{"compound": "InGaZnO4 in the amorphous state", "system": "Zn atom (bonded to 5 O; 3.81 Å from the defect) at an O vacancy (charge 0; the missing O was bonded to 2 In, 1 Ga and 1 Zn; nearest metals Ga at 1.4 Å, In at 2.0 Å, Zn at 2.5 Å, In at 2.7 Å and Zn at 3.2 Å)", "method": "HSE06 on r2SCAN geometries", "remark": "such values missed their lab check; a learned potential made the glass", "quadrupole coupling C_Q of ⁶⁷Zn [MHz]": 40.5}